Simulation summary

HSE06 gives CoCu6Al7 (P2/m) (+1.5% biaxial strain in the (001) plane) a calculated band gap of 0.0 eV.
AK13 predicts that AsOI (P-1) (remark: doubtful) has a hole mass (harmonic mean over directions) of 1.585 m_e.
mBJ gives Al₂InSb₃ (Imm2) (+2.25% shear, axes [010] and [100]) a hole mass (harmonic mean over directions) of 0.197 m_e.
PET-OMat-S (machine-learned potential) predicts that BiSrCs (P4/nmm) has a volume of 52 Å³ per atom.
LDA gives C₂H₅SbO₂ (P1) (at a pressure of 4 GPa) a volume of 9 Å³ per atom.
r2SCAN gives Zn₆Te₅Se (I222) a calculated band gap of 1.0 eV.
HSE06 gives AgSnGe2Te4 (P2/m) (remark: doubtful: it includes the strain energy of another functional's geometry) an energy of formation of -0.1 eV per atom.
HSE12s predicts that HfPtGe (Pnma) (+0.5% biaxial strain in the (010) plane) has a volume of 17 Å³ per atom.